DFT results

At the r2SCAN meta-GGA level, CrMnIr2 (space group Pmm2) shows a formation energy from the elements of -0.33 eV per atom.
At the r2SCAN meta-GGA level, SrCaCu (space group Cmcm, orthorhombic) shows a formation energy from the elements of -0.06 eV per atom.